When zincblende magnesium sulphide (+1.5% [111] uniaxial strain, lateral dimensions fixed) is calculated with HSE06@PBE, the calculated min. direct gap is 4.348 eV.
We ran optB88-vdW on Ta2Nb3N5 (R-3m) (at 5 GPa) and found that its mean density of states in a window of roughly ±0.2 eV centred on EF is 0.456 states/eV per atom.
When CuMnSb (I-4m2) (+1% biaxial strain in the (001) plane) is calculated with PBE, the volume per atom is 19.0 Å³ per atom.
When Ni2AgCuAl2 (Amm2) (+1.2% equibiaxial strain in (001)) is calculated with EAM (force field) (remark: doubtful: it relaxed to a cell whose proportions differ from the given one's by over 8%), the volume per atom is 16.8 Å³ per atom.